Simulation summary

An S atom (in OS; bonded to O, and to Si and Ni of the surface) of reacted SOCl2 (split into OS (on Ni and Si) and 2 × Cl (on Si)) on clean NiSi(010) surface (indexed in Pnma with b as the shortest axis) (surface concentration Γ = 0.89 nm⁻²) was studied in RPBE ΔSCF on r2SCAN+rVV10 geometries (remark: not checked against measurements; the thin slab distorts; the surface is metastable, as it has a lower form; other products may be lower), where its vacuum-referenced S 2p3/2 BE shift (WF of the adsorbate-free surface added) from S coordinated to O and 2 Cl in SOCl₂ vapor equals -6.77 eV.

An S atom (in a molecule with no bond to the surface; bonded to 3 O and C) of intact adsorbed MeSO3H on (101)-oriented α-cristobalite SiO₂ with a single-silanol surface concentration of 4.9 × 10¹⁴ cm⁻² (surface concentration Γ = 0.61 nm⁻²) was studied in PBEsol ΔSCF on r2SCAN+rVV10 geometries (remark: not checked against measurements), where its S 2p3/2 core-electron binding energy shift (ΔCEBE) from S attached to 3 O and one C in gaseous MsOH equals -0.56 eV.

An S atom (in SH, which has no bond to the surface; bonded to H; accepting 5 H bonds from N) of reacted H2S (split into SH (with no bond to the surface) and H (on N)) on AlN(10-10) fully covered with Al-NH₂ and N-H groups (one NH₂ per top Al, one H per top N) (surface concentration Γ = 1.08 nm⁻²) was studied in HSE06 ΔSCF on r2SCAN+rVV10 geometries (remark: not checked against measurements; other products may be lower), where its shift in S 2p3/2 core ionisation energy relative to sulfur attached to 2 H in H₂S gas equals -5.46 eV.

Within PBEsol ΔSCF on r2SCAN+rVV10 geometries, an S atom (bonded to 2 H, and to 2 Ru of the surface) of intact adsorbed H2S on adsorbate-free Ru(0001) (surface concentration Γ = 0.99 nm⁻²) (remark: not checked against measurements; at best metastable, as a reacted form is lower) is found to have a XPS chemical shift of S 2p3/2 vs. S bonded to 2 H in H₂S(g) (adsorbate-free surface work function added) of -0.87 eV.

Within r2SCAN ΔSCF on r2SCAN+rVV10 geometries, an S atom (in F4S; bonded to 4 F) of reacted SF6 (split into F4S (on Co) and 2 × F (on Co)) on bare Co(0001) (coverage 1.19 per nm²) (remark: not checked against measurements; other products may be lower) is found to have a XPS chemical shift of S 2p3/2 vs. S bonded to 6 F in SF₆(g) (adsorbate-free surface work function added) of -7.01 eV, an initial-state S 2p3/2 binding energy shift (vs. S bound to 6 F in gaseous SF₆, work function of the adsorbate-free surface added) of -2.61 eV and a core-hole relaxation component of the sulfur 2p3/2 binding energy shift relative to S bonded to 6 F in an isolated SF₆ molecule, vacuum-aligned by adding the work function of the adsorbate-free slab of -4.40 eV.

An S atom (bonded to 2 C, and to Mo of the surface) of intact adsorbed thiophene on adsorbate-free Mo(110) (surface concentration Γ = 0.89 nm⁻²) was studied in r2SCAN ΔSCF on r2SCAN+rVV10 geometries (remark: not checked against measurements; at best metastable, as a reacted form is lower), where its core-level S 2p3/2 binding-energy shift (relative to S bonded to 2 C in gaseous thiophene, after adding the adsorbate-free surface's work function) equals -2.03 eV, its initial-state part of the S 2p3/2 shift (relative to S bonded to 2 C in gaseous thiophene, after adding the adsorbate-free surface's work function) equals 1.17 eV and its final-state (screening) part of the S 2p3/2 shift (relative to S bonded to 2 C in gaseous thiophene, after adding the adsorbate-free surface's work function) equals -3.20 eV.

An S atom (in CH3O3S, which has no bond to the surface; bonded to 3 O and C; accepting an H bond from O) of reacted MeSO3H (split into CH3O3S (with no bond to the surface) and H (on O)) on fully oxygen-covered TiN(111), with the O adatoms extending the N sublattice and a third of them carrying H (surface concentration Γ = 1.08 nm⁻²) was studied in PBEsol ΔSCF on r2SCAN+rVV10 geometries (remark: not checked against measurements; an idealized termination; other products may be lower; the hole is probably overscreened in this small cell), where its core-level S 2p3/2 binding-energy shift (relative to S bonded to 3 O and C in gaseous MeSO3H, after adding the adsorbate-free surface's work function) equals -2.82 eV.

Within r2SCAN ΔSCF on r2SCAN+rVV10 geometries, an S atom (in SH; bonded to H, and to Mg of the surface; accepting an H bond from O) of reacted H2S (split into SH (on Mg) and H (on O)) on bare MgO(100) (coverage 0.71 per nm²) (remark: not checked against measurements; other products may be lower) is found to have a shift in S 2p3/2 core ionisation energy relative to sulfur attached to 2 H in H₂S gas of -4.60 eV, an initial-state part of BE(S 2p3/2) − BE(2p3/2 of S bonded to 2 H in H₂S gas) of -2.62 eV and a S 2p3/2 BE shift due to final-state effects, referenced to S with 2 bonded H neighbors in H₂S vapor of -1.98 eV.

An S atom (in C2H5S; bonded to C, and to 2 Hf of the surface) of reacted EtSH (split into C2H5S (on Hf) and H (on O)) on bare m-HfO₂(001) surface (surface concentration Γ = 0.95 nm⁻²) was studied in HSE06 ΔSCF on r2SCAN+rVV10 geometries (remark: not checked against measurements; the surface is metastable, as it has a lower form; other products may be lower), where its S 2p3/2 binding energy shift vs. S bound to H and C in gaseous EtSH equals -1.83 eV.

Within HSE06 ΔSCF on r2SCAN+rVV10 geometries, an S atom (in SH; bonded to H, and to Si of the surface; donating an H bond to N) of reacted H2S (split into SH (on Si) and H (on N)) on bare β-Si3N4(0001) (coverage 0.67 per nm²) (remark: not checked against measurements; the surface is metastable, as it has a lower form; other products may be lower) is found to have a shift in S 2p3/2 core ionisation energy relative to sulfur attached to 2 H in H₂S gas of -2.85 eV.

An S atom (in FS; bonded to F, and to 3 W of the surface) of reacted SF6 (split into FS (on W) and 5 × F (on W)) on adsorbate-free W(110) (surface concentration Γ = 0.88 nm⁻²) was studied in RPBE ΔSCF on r2SCAN+rVV10 geometries (remark: not checked against measurements; other products may be lower), where its XPS chemical shift of S 2p3/2 vs. S bonded to 6 F in SF₆(g) (adsorbate-free surface work function added) equals -12.13 eV.

An S atom (bonded to H and C, and to 2 Ru of the surface) of intact adsorbed BuSH on clean (110) surface of RuAl (surface concentration Γ = 1.00 nm⁻²) was studied in PBEsol ΔSCF on r2SCAN+rVV10 geometries (remark: not checked against measurements; at best metastable, as a reacted form is lower), where its core-level S 2p3/2 binding-energy shift (relative to S bonded to H and C in gaseous BuSH, after adding the adsorbate-free surface's work function) equals -0.18 eV.

Within HSE06 ΔSCF on r2SCAN+rVV10 geometries, an S atom (bonded to 2 Si of the surface) of adsorbed atomic S on H-terminated Si(100)-(2×1) (one H per dimer atom) (surface concentration Γ = 0.85 nm⁻²) (remark: not checked against measurements; a bond of the surface opens) is found to have a shift in S 2p3/2 core ionisation energy relative to sulfur attached to 2 H in H₂S gas of -3.68 eV.

Within PBEsol ΔSCF on r2SCAN+rVV10 geometries, an S atom (bonded to 2 Ni and 2 Al of the surface) of adsorbed atomic S on clean (110) surface of NiAl (surface concentration Γ = 1.08 nm⁻²) (remark: not checked against measurements) is found to have a XPS chemical shift of S 2p3/2 vs. S bonded to 2 H in H₂S(g) (adsorbate-free surface work function added) of -3.76 eV.

Within PBEsol ΔSCF on r2SCAN+rVV10 geometries, an S atom (in CH3O3S; bonded to 3 O and C) of the adsorbed product of the step OH* + MeSO3H → O3SMe* + H2O on OH-terminated m-ZrO₂(-111) (4.5 bridging OH nm⁻²) (surface concentration Γ = 0.75 nm⁻²) (remark: not checked against measurements; the product may have lower forms) is found to have a S 2p3/2 core-electron binding energy shift (ΔCEBE) from S attached to 3 O and one C in gaseous MsOH of -1.35 eV.

An S atom (bonded to 3 Ir of the surface) of reacted COS (split into CO (on Ir) and S (on Ir)) on Ir(111) with a quarter monolayer of O adsorbed at fcc hollows in a (2×2) pattern (surface concentration Γ = 0.98 nm⁻²) was studied in r2SCAN ΔSCF on r2SCAN+rVV10 geometries (remark: not checked against measurements; other products may be lower), where its S 2p3/2 core-level shift (CLS) from S bound to C in gas-phase COS after conversion to the vacuum scale by adding the adsorbate-free surface's work function equals -2.95 eV, its initial-state contribution to the S 2p3/2 core-level shift relative to S bonded to C in gas-phase COS, with the work function of the adsorbate-free surface added equals 1.53 eV and its final-state term of ΔBE(S 2p3/2) vs. S bonded to C in gas-phase COS, after adding the work function Φ of the adsorbate-free surface equals -4.48 eV.